When AlN(0001), with NH2 on three in four of the top Al atoms and NH3 on the rest, after adsorbing 6.0 HCl per nm² (1.00 nm² cell) is calculated with HSE06//r2SCAN+rVV10 (remark: the polar slab has an unscreened field), the modification-induced vacuum level shift, measured against the potential deep inside the slab is 1.54 eV.